First-principles data

HfO2 in the monoclinic P21/c phase, clamped to the polar phase's (111) plane at +3% biaxial strain, in its own lowest orientation by DFT-PBEsol (remark: not checked against measurements) → computed band gap 4.15 eV
amorphous SiO2 with 4.1 OH per nm², reaction [C6H4N3]* + Mo(CO)6 → [C6H4N3]Mo(CO)5* + CO at a full inhibitor layer of benzotriazole (bound by benzotriazole + OH* → C6H4N3* + H2O; 2.1 per nm²), 1.45 nm² cell, gas at 10 Pa by transition-state theory on optB88-vdW//r²SCAN+rVV10 (remark: not checked against measurements; an unconfirmed saddle; one patch of a glass that a learned potential made; the slab has a lower form; with estimated vibrations) → log10 of the rate constant of the reaction from the adsorbed state in s⁻¹ (250 °C) -2.5
amorphous In-Ga-Zn-O (In:Ga:Zn = 2:2:1), In atom (bonded to 6 O at 2.10 to 2.36 Å), defect-free, quenched sample 5 by HSE06 on r²SCAN geometries (remark: such values missed their lab check, which had only other elements; a learned potential made the glass) → quadrupole coupling C_Q of ¹¹⁵In 113 MHz
monoclinic (P21/c) HfO2 with La on 3.12% of the cation sites and F on 1.56% of the anion sites, stress-free, one quasi-random Hf31LaO63F cell by DFT-HSE06 (remark: not checked against measurements) → mean optical permittivity 4.24
amorphous InGaZnO4 of low density (5.24 g/cm³), O vacancy (charge +1; the missing O was bonded to 2 Ga and 1 Zn; nearest metals Ga at 1.8 Å, Zn at 2.1 Å, Ga at 2.5 Å, In at 3.4 Å and In at 3.7 Å) by HSE06 on r²SCAN geometries (remark: not checked against measurements; a learned potential made the glass; this form is never the stable one in HSE06) → standard deviation of the whole ESR pattern from In, Ga and H hyperfine splittings 140.4 mT, standard deviation of the whole ESR pattern from In, Ga and H hyperfine splittings (without the nucleus that adds most) 9.2 mT, participation ratio of the spin (as a share of a cell of about 170 atoms) 0.024
single O-for-Si substitution in the terminating Si plane of IrSi(011), axes b < a < c, O relaxes off the site by r²SCAN+rVV10 on rescaled rev-vdW-DF2 geometries (remark: the same calculation in rev-vdW-DF2 missed its lab check on pure metals; a whole plane shifted sideways, so it may depend on the slab's size) → substitution energy (O taken from gaseous H2O minus H2, Si returned to solid Si) 3.01 eV, segregation energy (from the like site 4.5 Å deep, negative if this site is favored) -2.01 eV
SiC in F-43m, interstitial Na at the (110) antiphase boundary, after sliding sideways from the ideal structure, charge +1 by HSE06 on r²SCAN geometries (remark: not checked against measurements) → segregation energy (on the lowest site in the fault, negative if bound) -0.666 eV
SiH4 adsorbed on Ru(0001) precovered with 6.9 Cl per nm², 1.02 nm² cell by rev-vdW-DF2 (remark: it may split as it lands) → net Bader charge on the adsorbate 0.35 e, work function change on adsorption 0.29 eV, highest harmonic wavenumber of the adsorbate 2216 cm-1